Simulation summary

Ru(0001), with a quarter layer of O in hcp hollows (2×2), band of the antisymmetric C-H stretch of CH3 bonded to O (2 modes per cell) at the reacting site after the step MeOH → OMe* + H* (MeOH dissociates at a bond to H), 1.0 nm² cell
functional: PBEsol
remark: not checked against measurements; the product may have lower forms
surface-normal component of the infrared intensity per cell: 0.1 km/mol